Computed values

ωB97X-D3(BJ) gives gaseous FeH2(CO)4 (name: tetracarbonyldihydridoiron) a largest C–Fe–H bond angle of 172 ° and an angle H-Fe-H of 84 °.